r2SCAN meta-GGA run on rhombohedral Sc3Se5Y2 [No. 166] finished: spread of SC gap Δ(k) over the FS, r2SCAN = 55 %, ξ0 (clean limit, r2SCAN) = 277 nm, λL (clean limit, r2SCAN) = 78 nm, λ⟨ω²⟩ (r2SCAN) = 151 meV², logarithmic average phonon frequency ω_log in r2SCAN = 14.8 meV
r2SCAN meta-GGA run on monoclinic HgIn4Te3 [No. 13] finished: spread of SC gap Δ(k) over the FS, r2SCAN = 27 %, ξ0 (clean limit, r2SCAN) = 184 nm, λL (clean limit, r2SCAN) = 98 nm, λ × mean-squared phonon energy = 48 meV², logarithmic average phonon frequency ω_log in r2SCAN = 6.5 meV
r2SCAN meta-GGA run on Nb4C3O2 [Cm] finished: spread of SC gap Δ(k) over the FS, r2SCAN = 57 %, ξ0 (clean limit, r2SCAN) = 70 nm, λL (clean limit, r2SCAN) = 62 nm, λ⟨ω²⟩ (r2SCAN) = 1071 meV², logarithmic average phonon frequency ω_log in r2SCAN = 29.2 meV
r2SCAN meta-GGA run on trigonal N3SiTi4 [No. 164] finished: spread of SC gap Δ(k) over the FS, r2SCAN = 49 %, ξ0 (clean limit, r2SCAN) = 86 nm, λL (clean limit, r2SCAN) = 63 nm, λ⟨ω²⟩ (r2SCAN) = 901 meV², logarithmically averaged phonon energy ħω_log = 29.8 meV
r2SCAN meta-GGA run on Sc6O5N [Pmmm] finished: spread of SC gap Δ(k) over the FS, r2SCAN = 76 %, ξ0 (clean limit, r2SCAN) = 40 nm, λL (clean limit, r2SCAN) = 43 nm, λ⟨ω²⟩ (r2SCAN) = 863 meV², logarithmic average phonon frequency ω_log in r2SCAN = 23.7 meV, depairing current density Jd of the defect-free crystal = 135 MA/cm²
r2SCAN meta-GGA run on monoclinic ordered W0.25Mo0.75Re [No. 5] finished: spread of SC gap Δ(k) over the FS, r2SCAN = 25 %, ξ0 (clean limit, r2SCAN) = 9 nm, λL (clean limit, r2SCAN) = 65 nm, λ⟨ω²⟩ (r2SCAN) = 405 meV², logarithmically averaged phonon energy ħω_log = 13.3 meV
r2SCAN meta-GGA run on Ti6SiN4 [Cmcm] finished: spread of SC gap Δ(k) over the FS, r2SCAN = 65 %, ξ_clean = 66 nm, λL (clean limit, r2SCAN) = 78 nm, λ⟨ω²⟩ (r2SCAN) = 854 meV², logarithmic average phonon frequency ω_log in r2SCAN = 31.4 meV
r2SCAN meta-GGA run on Ta2V3Ge [R-3m] finished: spread of SC gap Δ(k) over the FS, r2SCAN = 49 %, ξ0 (clean limit, r2SCAN) = 46 nm, λL (clean limit, r2SCAN) = 81 nm, λ⟨ω²⟩ (r2SCAN) = 314 meV², logarithmic average phonon frequency ω_log in r2SCAN = 18.4 meV
r2SCAN meta-GGA run on HfZr5N5 [C2/m] finished: spread of SC gap Δ(k) over the FS, r2SCAN = 63 %, ξ0 (clean limit, r2SCAN) = 84 nm, λL (clean limit, r2SCAN) = 59 nm, λ⟨ω²⟩ (r2SCAN) = 859 meV², logarithmic average phonon frequency ω_log in r2SCAN = 27.3 meV, depairing current density Jd of the defect-free crystal = 34 MA/cm²
r2SCAN meta-GGA run on hexagonal CN4NbTi4 [No. 186] finished: spread of SC gap Δ(k) over the FS, r2SCAN = 41 %, ξ0 (clean limit, r2SCAN) = 18 nm, λL (clean limit, r2SCAN) = 69 nm, λ⟨ω²⟩ (r2SCAN) = 1377 meV², logarithmic average phonon frequency ω_log in r2SCAN = 33.0 meV
r2SCAN meta-GGA run on Zr6TiN6H2 [R3m] finished: spread of SC gap Δ(k) over the FS, r2SCAN = 53 %, ξ0 (clean limit, r2SCAN) = 92 nm, clean-limit London penetration depth = 50 nm, λ⟨ω²⟩ (r2SCAN) = 1100 meV², logarithmic average phonon frequency ω_log in r2SCAN = 30.4 meV